Within PBE0-D3(BJ)/SMD//B3LYP-D4, the breaking of the Si-O bond in a cluster model of SiO2, SiF3-OSiH3, on reaction with H2PO4⁻ in the aqueous phase (3 added explicit waters, c(etchant) = 1 mol/L, associative path instead of the lowest path located) (remark: this method missed its lab check) is found to have a Gibbs free energy barrier at 25 °C (largest rise from the reactants or any preceding minimum) of 37.9 kJ mol⁻¹.
silicon–oxygen bond hydrolysis by H2O(l) in hydrogen silsesquioxane modeled as the SiH(OH)2–OSiH3 cluster (in neat water with 3 additional explicit waters, associative route) was studied in ωB97M-V/SMD//B3LYP-D4 (remark: this method missed its lab check), where its Gibbs free energy barrier at 25 °C (largest rise from the reactants or any preceding minimum) equals 82.9 kJ mol⁻¹ and its log10 of the Eyring rate constant per bond (s⁻¹) in pure water at 25 °C equals -1.7.
the aqueous cleavage of the In-O bond of In(OH)2(H2O)-OSn(OH)3 (a cluster model of an oxide of In, Ga, Zn or Sn, such as IGZO or ITO) by HCl (explicit solvation by 3 extra waters, 1 molar etchant in preassociated form, bond from metal to entering group formed first) was studied in LC-ωPBE-D3(BJ)/SMD//B3LYP-D4 (remark: this method missed its lab check; the metal has fewer neighbors than in many solids, so may react far more easily than its film; the metal may hold too few waters; ωB97M-V's barriers on metals are below measured ones; forms with a further bridge, which can be much lower, were left out), where its Gibbs free energy barrier at 25 °C (largest rise from the reactants or any preceding minimum) equals 45.7 kJ mol⁻¹ and its log₁₀(k_TST/s⁻¹) per bond (25 °C, [preassociated etchant] = 1 M) equals 4.8.
Within ωB97M-V/C-PCM//B3LYP-D4, the reaction in which H2O2 in water oxidizes the gallium–arsenic bond of the GaAs model cluster Ga(OH)2(H2O)-AsH2 (3 extra explicit H2O, [etchant] = 1 M, multistep oxidation pathway) (remark: this method missed its lab check; B3LYP-D4 and ωB97M-V disagree, so the saddle may be misplaced; probably too high, as this functional overestimates saddles with a long O-O bond; the metal has fewer neighbors than in many solids, so may react far more easily than its film; the metal may hold too few waters; ωB97M-V's barriers on metals are below measured ones) is found to have a Gibbs free energy barrier at 25 °C (largest rise from the reactants or any preceding minimum) of 125.8 kJ mol⁻¹ and a log10 of the pseudo-first-order Eyring rate constant per bond in s⁻¹ at 25 °C and 1 mol/L etchant of -9.3.
Within PBE0-D3(BJ)/SMD//B3LYP-D4, neutral hydrolysis of the Si–C bond of the SiC or SiCO model cluster SiF3-CH2SiH3 in water (in neat water with 3 additional explicit waters, associative route) (remark: this method missed its lab check) is found to have a Gibbs free energy barrier at 25 °C (largest rise from the reactants or any preceding minimum) of 146.0 kJ mol⁻¹ and a log10 of the Eyring rate constant per bond (s⁻¹) in pure water at 25 °C of -12.8.
HF-mediated Si–N bond cleavage in the Si(NHSiH3)(NH2)2-NH2 cluster model of SiN_x in water (3 extra explicit H2O, [etchant] = 1 M, associative pathway) was studied in PBE0-D3(BJ)/SMD//B3LYP-D4 (remark: this method missed its lab check; ωB97M-V's Si-N barriers are far below those from measured etch rates), where its Gibbs free energy barrier at 25 °C (largest rise from the reactants or any preceding minimum) equals 20.3 kJ mol⁻¹ and its log10 of the pseudo-first-order Eyring rate constant per bond in s⁻¹ at 25 °C and 1 mol/L etchant equals 9.2.
Within DLPNO-CCSD(T)/CBS//B3LYP-D4 plus ωB97M-V/SMD solvation, the aqueous cleavage of the Si-H bond of SiHF2-H by OH⁻ (3 further explicit waters, etchant at 1 mol/L, associative path) (remark: this method missed its lab check; another path, with a much lower barrier, may be taken instead) is found to have a Gibbs free energy barrier at 25 °C (largest rise from the reactants or any preceding minimum) of 84.6 kJ mol⁻¹ and a log10 of the pseudo-first-order Eyring rate constant per bond in s⁻¹ at 25 °C and 1 mol/L etchant of -2.0.
Within ωB97M-V/C-PCM//B3LYP-D4, the aqueous cleavage of the Si-Cl bond of Si(OSiH3)2(OH)-Cl (a cluster model of SiO2 with leftover Cl) by F⁻ (3 extra explicit H2O, [etchant] = 1 M, associative pathway) (remark: this method missed its lab check) is found to have a Gibbs free energy barrier at 25 °C (largest rise from the reactants or any preceding minimum) of 19.3 kJ mol⁻¹ and a log10 of the pseudo-first-order Eyring rate constant per bond in s⁻¹ at 25 °C and 1 mol/L etchant of 9.4.
Within ωB97M-V/C-PCM//B3LYP-D4, H3PO4-mediated Si–N bond cleavage in the Si(NH2)3-NHSi(OH)3 cluster model of SiN_x in water (3 extra explicit H2O, [etchant] = 1 M, associative pathway) (remark: this method missed its lab check; probably overstates the barrier, as another protonated group would leave first; ωB97M-V's Si-N barriers are far below those from measured etch rates) is found to have a Gibbs free energy barrier at 25 °C (largest rise from the reactants or any preceding minimum) of 63.6 kJ mol⁻¹ and a log10 of the pseudo-first-order Eyring rate constant per bond in s⁻¹ at 25 °C and 1 mol/L etchant of 1.6.
the aqueous cleavage of the Si-O bond of Si(OSi(OH)3)(OH)2-OSi(OH)3 (a cluster model of SiO2) by OH⁻ (3 extra explicit H2O, [etchant] = 1 M, associative pathway) was studied in r2SCAN-D4/SMD//B3LYP-D4 (remark: this method missed its lab check), where its Gibbs free energy barrier at 25 °C (largest rise from the reactants or any preceding minimum) equals 57.8 kJ mol⁻¹ and its log10 of the pseudo-first-order Eyring rate constant per bond in s⁻¹ at 25 °C and 1 mol/L etchant equals 2.7.
the aqueous oxidation of the Ge-Si bond of Ge(SiH3)(OH)2-SiH3 (a cluster model of SiGe) by ClO⁻ (3 further explicit waters, etchant at 1 mol/L, multistep oxidation) was studied in r2SCAN-D4/SMD//B3LYP-D4 (remark: this method missed its lab check; ωB97M-V's barriers for Ge and SiGe are far above those from measured etch rates), where its Gibbs free energy barrier at 25 °C (largest rise from the reactants or any preceding minimum) equals 32.9 kJ mol⁻¹ and its log10 of the pseudo-first-order Eyring rate constant per bond in s⁻¹ at 25 °C and 1 mol/L etchant equals 7.0.
Within ωB97M-V/SMD//B3LYP-D4, the breaking of the Al-O bond in [Al(OH)3-OSi(OH)3]⁻ (a model cluster for aluminum silicate) by H3PO4 in aqueous solution (1 M etchant, 3 extra explicit solvent waters, competing path to the lowest found, bond from metal to incoming group forms first) (remark: this method missed its lab check; the metal has fewer neighbors than in many solids, so may react far more easily than its film; the metal may hold too few waters; ωB97M-V's barriers on metals are below measured ones; forms with a further bridge, which can be much lower, were left out) is found to have a Gibbs free energy barrier at 25 °C (largest rise from the reactants or any preceding minimum) of 44.1 kJ mol⁻¹.
Within ωB97M-V/C-PCM//B3LYP-D4, the tin-oxo resist model compound Sn(CH3)(OH)2-OSn(OH)2CH3 undergoing Sn–O cleavage by H2SO4 in aqueous medium (explicit solvation by 3 extra waters, 1 molar etchant in preassociated form, bond from metal to entering group formed first) (remark: this method missed its lab check; the metal has fewer neighbors than in many solids, so may react far more easily than its film; the metal may hold too few waters; ωB97M-V's barriers on metals are below measured ones; forms with a further bridge, which can be much lower, were left out) is found to have a Gibbs free energy barrier at 25 °C (largest rise from the reactants or any preceding minimum) of 37.5 kJ mol⁻¹ and a log₁₀(k_TST/s⁻¹) per bond (25 °C, [preassociated etchant] = 1 M) of 6.2.
HCl-mediated Si–N bond cleavage in the Si(OH)3-NH2 cluster model of SiN_x in water (3 additional explicit water molecules, 1 M preassociated etchant, direct pathway without an adduct, not the lowest pathway found) was studied in PBE0-D3(BJ)/SMD//B3LYP-D4 (remark: this method missed its lab check; ωB97M-V's Si-N barriers are far below those from measured etch rates), where its Gibbs free energy barrier at 25 °C (largest rise from the reactants or any preceding minimum) equals 62.2 kJ mol⁻¹.
the aqueous cleavage of the Si-O bond of Si(OSi(OH)3)F2-OSi(OH)3 (a cluster model of SiO2) by F⁻ (3 extra explicit H2O, [etchant] = 1 M, associative pathway) was studied in PBE0-D3(BJ)/SMD//B3LYP-D4 (remark: this method missed its lab check), where its Gibbs free energy barrier at 25 °C (largest rise from the reactants or any preceding minimum) equals 54.6 kJ mol⁻¹ and its log10 of the pseudo-first-order Eyring rate constant per bond in s⁻¹ at 25 °C and 1 mol/L etchant equals 3.2.
Si-O cleavage by aqueous HF/CH3COOH in a Si(OSiH3)F2-OSiH3 cluster representing SiO2 (reactants plus 3 explicit H2O, preformed etchant complex conc. 1 M, associative mechanism, alt. to lowest path found) was studied in ωB97M-V/C-PCM//B3LYP-D4 (remark: this method missed its lab check), where its Gibbs free energy barrier at 25 °C (largest rise from the reactants or any preceding minimum) equals 56.2 kJ mol⁻¹.
Within r2SCAN-D4/SMD//B3LYP-D4, the aqueous cleavage of the Si-N bond of Si(NHSiH3)2(OH)-NHSiH3 (a cluster model of silicon nitride) by HF with H3O⁺ (3 further explicit waters, etchant at 1 mol/L, its parts already together, an alternative to the lowest path found, associative path) (remark: this method missed its lab check; ωB97M-V's Si-N barriers are far below those from measured etch rates) is found to have a Gibbs free energy barrier at 25 °C (largest rise from the reactants or any preceding minimum) of 35.1 kJ mol⁻¹.
the GeH2(OH)-GeH3 + F⁻ reaction in water (Ge-Ge cleavage, Ge cluster model) (3 added explicit waters, c(etchant) = 1 mol/L, associative path instead of the lowest path located) was studied in PBE0-D3(BJ)/SMD//B3LYP-D4 (remark: this method missed its lab check; rough, as a constrained structure stands in for a saddle; ωB97M-V's barriers for Ge and SiGe are far above those from measured etch rates), where its Gibbs free energy barrier at 25 °C (largest rise from the reactants or any preceding minimum) equals 123.1 kJ mol⁻¹.
the aqueous cleavage of the Ge-O bond of Ge(OH)2F-OGe(OH)3 (a cluster model of GeO2) by HCl (3 further explicit waters, etchant at 1 mol/L, its parts already together, associative path) was studied in ωB97M-V/SMD//B3LYP-D4 (remark: this method missed its lab check), where its Gibbs free energy barrier at 25 °C (largest rise from the reactants or any preceding minimum) equals 25.6 kJ mol⁻¹ and its log₁₀(k_TST/s⁻¹) per bond (25 °C, [preassociated etchant] = 1 M) equals 8.3.
Within LC-ωPBE-D3(BJ)/SMD//B3LYP-D4, the aqueous cleavage of the Si-O bond of Si(CH3)(OH)2-OH (a cluster model of a low-k organosilicate) by HF (3 further explicit waters, etchant at 1 mol/L, an alternative to the lowest path found, associative path) (remark: this method missed its lab check) is found to have a Gibbs free energy barrier at 25 °C (largest rise from the reactants or any preceding minimum) of 79.0 kJ mol⁻¹.
the wet-etch step in which H3PO4 in water breaks the Si-O bond of the SiO2 cluster model SiF3-OSi(OH)F2 (3 extra explicit H2O, [etchant] = 1 M, associative pathway) was studied in LC-ωPBE-D3(BJ)/SMD//B3LYP-D4 (remark: this method missed its lab check), where its Gibbs free energy barrier at 25 °C (largest rise from the reactants or any preceding minimum) equals 49.8 kJ mol⁻¹ and its log10 of the pseudo-first-order Eyring rate constant per bond in s⁻¹ at 25 °C and 1 mol/L etchant equals 4.1.
the aqueous oxidation of the Si-H bond of Si(OSiH3)3-H (a cluster model of silicon's native oxide) by H2O2 (3 extra explicit H2O, [etchant] = 1 M, multistep oxidation pathway) was studied in ωB97M-V/SMD//B3LYP-D4 (remark: this method missed its lab check), where its Gibbs free energy barrier at 25 °C (largest rise from the reactants or any preceding minimum) equals 128.8 kJ mol⁻¹, its log10 of the pseudo-first-order Eyring rate constant per bond in s⁻¹ at 25 °C and 1 mol/L etchant equals -9.8 and its common logarithm of the per-bond second-order rate constant k2 in L mol⁻¹ s⁻¹ (Eyring theory, 25 °C, infinite dilution) equals -9.8.
the wet-etch step in which aqueous F⁻ breaks the Si-H bond on silicon (modeled as the cluster SiH(SiH3)2-H) (4 extra explicit H2O, [etchant] = 1 M, associative pathway) was studied in DLPNO-CCSD(T)/CBS//B3LYP-D4 plus ωB97M-V/SMD solvation (remark: this method missed its lab check), where its Gibbs free energy barrier at 25 °C (largest rise from the reactants or any preceding minimum) equals 123.2 kJ mol⁻¹ and its log10 of the pseudo-first-order Eyring rate constant per bond in s⁻¹ at 25 °C and 1 mol/L etchant equals -8.8.
Within ωB97M-V/C-PCM//B3LYP-D4, the aqueous cleavage of the Si-Si bond of SiH(OH)2-SiH3 (a cluster model of silicon) by OH⁻ (3 further explicit waters, etchant at 1 mol/L, associative path) (remark: this method missed its lab check) is found to have a Gibbs free energy barrier at 25 °C (largest rise from the reactants or any preceding minimum) of 39.2 kJ mol⁻¹ and a log10 of the pseudo-first-order Eyring rate constant per bond in s⁻¹ at 25 °C and 1 mol/L etchant of 5.9.
Within r2SCAN-D4/SMD//B3LYP-D4, the breaking of the Si-O bond in a cluster model of SiO2, Si(OH)3-OSiF3, on reaction with OH⁻ in the aqueous phase (3 extra explicit H2O, [etchant] = 1 M, associative pathway) (remark: this method missed its lab check) is found to have a Gibbs free energy barrier at 25 °C (largest rise from the reactants or any preceding minimum) of 50.9 kJ mol⁻¹ and a log10 of the pseudo-first-order Eyring rate constant per bond in s⁻¹ at 25 °C and 1 mol/L etchant of 3.9.
Within PBE0-D3(BJ)/SMD//B3LYP-D4, the aqueous cleavage of the Si-O bond of Si(CH(CH3)2)(OH)2-OSiH3 (a cluster model of a low-k film or a silane's monolayer) by water (3 further explicit waters, in pure water, associative path) (remark: this method missed its lab check) is found to have a Gibbs free energy barrier at 25 °C (largest rise from the reactants or any preceding minimum) of 107.2 kJ mol⁻¹ and a log10 of the Eyring rate constant per bond (s⁻¹) in pure water at 25 °C of -6.0.
Within ωB97M-V/SMD//B3LYP-D4, the aqueous cleavage of the Ge-Ge bond of GeH2(GeH3)-GeH3 (a cluster model of germanium) by OH⁻ (3 further explicit waters, etchant at 1 mol/L, direct path with no adduct) (remark: this method missed its lab check; ωB97M-V's barriers for Ge and SiGe are far above those from measured etch rates) is found to have a Gibbs free energy barrier at 25 °C (largest rise from the reactants or any preceding minimum) of 110.6 kJ mol⁻¹, a log10 of the pseudo-first-order Eyring rate constant per bond in s⁻¹ at 25 °C and 1 mol/L etchant of -6.6 and a common logarithm of the per-bond second-order rate constant k2 in L mol⁻¹ s⁻¹ (Eyring theory, 25 °C, infinite dilution) of -6.6.
the aqueous cleavage of the Ge-S bond of Ge(OH)3-SGeH3 (a cluster model of sulfur-passivated germanium) by H3PO4 (3 added explicit waters, c(etchant) = 1 mol/L, associative path instead of the lowest path located) was studied in ωB97M-V/SMD//B3LYP-D4 (remark: this method missed its lab check), where its Gibbs free energy barrier at 25 °C (largest rise from the reactants or any preceding minimum) equals 87.5 kJ mol⁻¹.
Within ωB97M-V/C-PCM//B3LYP-D4, the wet-etch step in which HF in water breaks the Zr-O bond of the ZrO2 cluster model ZrF3-OZr(OH)3 (1 M etchant, 3 extra explicit solvent waters, competing path to the lowest found, bond from metal to incoming group forms first) (remark: this method missed its lab check; the metal has fewer neighbors than in many solids, so may react far more easily than its film; the metal may hold too few waters; ωB97M-V's barriers on metals are below measured ones; forms with a further bridge, which can be much lower, were left out) is found to have a Gibbs free energy barrier at 25 °C (largest rise from the reactants or any preceding minimum) of 87.7 kJ mol⁻¹.
the breaking of the Sc-O bond in a cluster model of Sc2O3, Sc(OH)F(H2O)-OSc(OH)2(H2O), on reaction with HF2⁻ in the aqueous phase (3 extra explicit H2O, [etchant] = 1 M, incoming ligand coordinates to the metal first) was studied in PBE0-D3(BJ)/SMD//B3LYP-D4 (remark: this method missed its lab check; the metal has fewer neighbors than in many solids, so may react far more easily than its film; the metal may hold too few waters; ωB97M-V's barriers on metals are below measured ones; forms with a further bridge, which can be much lower, were left out), where its Gibbs free energy barrier at 25 °C (largest rise from the reactants or any preceding minimum) equals 45.3 kJ mol⁻¹ and its log10 of the pseudo-first-order Eyring rate constant per bond in s⁻¹ at 25 °C and 1 mol/L etchant equals 4.9.
Within r2SCAN-D4/SMD//B3LYP-D4, GeH3-H oxidation at the Ge-H bond (oxidant: HO2⁻, solvent: water) (extra explicit H2O: 3, etchant: 1 mol/L, mechanism: one-step oxidation) (remark: this method missed its lab check; ωB97M-V's barriers for Ge and SiGe are far above those from measured etch rates) is found to have a Gibbs free energy barrier at 25 °C (largest rise from the reactants or any preceding minimum) of 85.6 kJ mol⁻¹ and a log10 of the pseudo-first-order Eyring rate constant per bond in s⁻¹ at 25 °C and 1 mol/L etchant of -2.2.
the aqueous reaction in which water splits the Si-N bond of SiH2(NH2)-NHSiH3 (a molecular model of polysilazane or H-rich nitride) (in neat water with 3 additional explicit waters, associative route) was studied in ωB97M-V/C-PCM//B3LYP-D4 (remark: this method missed its lab check; ωB97M-V's Si-N barriers are far below those from measured etch rates), where its Gibbs free energy barrier at 25 °C (largest rise from the reactants or any preceding minimum) equals 84.2 kJ mol⁻¹ and its log10 of the Eyring rate constant per bond (s⁻¹) in pure water at 25 °C equals -2.0.